Calculated properties

TlNdS2 (space group R-3m) by r2SCAN+rVV10 => volume 28 Å3/atom
Cs3Au7 (space group P-1) by r²SCAN => width of the spectral range with hyperbolic behavior 0.91 eV, C* 3, lightness L* 73, color coordinate a* -1, b* 3, lowest plasma energy Ep over electric-field directions 2.08 eV
Ba2Pd (space group I41/amd), (100) surface by r²SCAN => surface energy γ 0.4 J/m²
Si2OS3 (space group P2/c) by r2SCAN+rVV10 => ω_max(Γ) without LO-TO splitting 1057 cm⁻¹, position of the strongest Raman peak between 120 and 400 cm⁻¹ 134 cm⁻¹, scattering efficiency S of the strongest band at Raman shifts from 120 to 400 cm⁻¹ 145.3 10⁻⁹ per cm and steradian, peak area of the strongest Raman mode in the 120–400 cm⁻¹ region normalized to the area of the entire spectrum 15 %, total Raman scattering efficiency in the 120–400 cm⁻¹ range (excluding LO modes) 271.0 10⁻⁹ per cm and steradian
NdNOF4 (space group P21/m) by r2SCANh (remark: 4f moments left out) => magnetic moment per atom 0.0 μB per atom
Mg2CdN2 (space group I4/mmm), gap: HSE06, wavelength: 213, period: 100, width: 30, height: 150 by r2SCAN with the gap of HSE06, with independent particles => real part of the film's complex refractive index at 213 nm 2.35, k (film, λ = 213 nm) 1.20
NaCa2ScO4 (space group I4/mmm) by r²SCAN => magnetic moment per atom 0.0 μB per atom
Ba2SrTe3 (space group Immm) by r²SCAN => magnetic moment per atom 0.0 μB per atom
FeCu (space group P4/mmm), double counting: fixed, bands: r2scan, kelvin: 600 by r2SCAN+DMFT at 600 K with a fixed double counting => sensitivity of the electrical resistivity to a factor-of-ten decrease in the assumed scattering rate 7 %, DMFT power factor in the paramagnetic state at 600 K 0.0 μW/(cm K²), paramagnetic DMFT electronic thermal conductivity at 600 K 13.9 W m-1 K-1
La2IrSi (space group Amm2) by Eliashberg theory (on r2SCAN's linear response, with PBEsol's spin-orbit correction) => r2SCAN superconducting coherence length in the clean limit, including any spin-orbit correction 42 nm, λ⟨ω²⟩ (r2SCAN, with any SOC correction) 128 meV², ω_log (r2SCAN, with any SOC correction) 7.7 meV
NaCaN4 (space group I41/amd) by PBEsol => formation energy per atom -0.3 eV atom⁻¹
BaTi2VCo3Sb4 (space group R3m) by HSE06 => computed band gap 0.0 eV
Ir2Si3S3 (space group R-3), temperature: 900, bands: hse06, carriers: holes, doping: 19 by perturbation theory (r2SCAN) => high-frequency dielectric constant used as input to AMSET 10.6
MnIr2Se4 (space group C2/m) by r²SCAN => mass density 8.96 g/cm³, energy relative to the most stable decomposition products 55 meV/atom, cohesive energy per atom 4.42 eV atom⁻¹
Zr3C2N (space group P-3m1), spin-orbit: if heavy by phonons alone in r2SCAN, at 300 K => phonon-limited electrical resistivity at room temperature 12.21 micro-ohm cm, r2SCAN electron mean free path at room temperature, including any spin-orbit correction 14.0 nm
trifluorosulfonium tetrafluoroborate (space group P213) by rev-vdW-DF2 => computed band gap 5.3 eV
Ag3HgNbO4 (space group P1) by r²SCAN => formation energy per atom -1.2 eV atom⁻¹
Li5Si2B12 (space group P-1) by r²SCAN => TDDFT absorption depth at 30.4 nm 95.3 nm, TDDFT absorption depth at 58.4 nm 18.7 nm, R(30.4 nm) from TDDFT 0.35 %, R(58.4 nm) from TDDFT 10.6 %
Nb7Bi (space group Im-3m) by r²SCAN => computed band gap 0.0 eV
Zr2BeB3 (space group P6/mmm) by phonons alone in r2SCAN, at 300 K => electron mean free path λ at room temperature (r2SCAN) 13.5 nm
Ba2Fe4OS5 (space group Pmc21), gap: HSE06, wavelength: 193, period: 100, width: 30, height: 150 by r2SCAN with the gap of HSE06, with independent particles => real part of the film's complex refractive index at 193 nm 2.26, k (film, λ = 193 nm) 1.18
Mg2TaAlB8 (space group P6/mmm), spin-orbit: if heavy by the Boltzmann equation for a metal (r2SCAN, scaled by Ziman's formula, with PBEsol's spin-orbit correction) => phonon-limited resistivity at 77 K from the Ziman formula (r2SCAN, including any spin-orbit correction) 0.74 micro-ohm cm
AuVS2 (space group P63/mmc), temperature: 300 by Boltzmann equation in PET-OMat, on a structure that the potential relaxed and DFT didn't => MLIP-predicted mean relative line width of the phonon modes at room temperature from the Peierls-Boltzmann equation 5.90 %, coherence fraction κC/κL at room temperature (MLIP, BTE) 0.18 %, MLIP-BTE ratio of four-phonon to total scattering for heat-conducting modes at room temperature 8.0 %, phonon mean-free-path at a normalised accumulated thermal conductivity of 0.5 at room temperature (Peierls–Boltzmann equation, ML interatomic potential) 242.4 nm
Li2GeSe3 (space group Amm2), bands: hse06, direction: fastest, kelvin: 300, field: 100, length: 50 by ensemble Monte Carlo (on r2SCAN's valleys corrected by HSE06) (remark: with couplings borrowed from higher states) => maximum of the electron velocity–field curve 1.26 10⁷ cm/s, E-field to attain 90% of max. electron velocity 110 kV/cm, drop in electron drift velocity from its peak to its value at twice the peak field 17 %, electron vd (100 kV/cm) 1.09 10⁷ cm/s, electron ⟨E⟩ at 100 kV/cm 0.095 eV, transient electron drift velocity averaged over the initial 50 nm at 100 kV/cm 1.08 10⁷ cm/s
Li2InAl (space group F-43m), (110) surface by r²SCAN => E_vac − EF 4.1 eV
YTaRu3OsSn2 (space group R3m) by r²SCAN => mass density 12.35 g/cm³, cohesive energy per atom 6.10 eV atom⁻¹, DOS at the Fermi level 0.022 per eV per atom
B1 yttrium bismuthide by r2SCAN+rVV10 => volume 31 Å3/atom
BeAl4S7 (space group C2), temperature: 300 by Boltzmann equation in PET-MAD, on a structure that the potential relaxed and DFT didn't => average phonon thermal conductivity at room temperature from Boltzmann transport with an ML potential 17.51 W m-1 K-1, phonon thermal conductivity in the direction of highest conductivity at room temperature from Boltzmann transport calculations with an ML potential 19.11 W m-1 K-1, phonon thermal conductivity κph in the direction where it is lowest, from the Boltzmann equation with an ML potential at room temperature 15.69 W m-1 K-1, highest-to-lowest directional ratio of lattice thermal conductivity κl at room temperature obtained by solving the BTE with a machine learning potential (MLP) 1.22, MLIP-BTE average κ_lat at room temperature with no isotope scattering 17.67 W m-1 K-1, MLIP-predicted mean relative line width of the phonon modes at room temperature from the Peierls-Boltzmann equation 0.60 %
2H-MoTe2 (space group P63/mmc) by r2SCAN+rVV10 => mass density 7.39 g/cm³, energy relative to the most stable decomposition products 13 meV/atom, cohesive energy per atom 3.96 eV atom⁻¹ [measured: density 7.7 g/cm³, cohesive energy 4.05 eV per atom (heats of formation)]
Mn3FeO4 (space group C2/m) by r2SCAN+U => shear elastic modulus 67 GPa, Young's modulus of elasticity 177 GPa
(As2)(S6)2(As4O6)2 (space group R-3m), (01-18) face by r2SCAN+rVV10 => surface energy γ 0.1 J/m²
AgBi5S8 (space group C2/m) by r²SCAN => volume 26 Å3/atom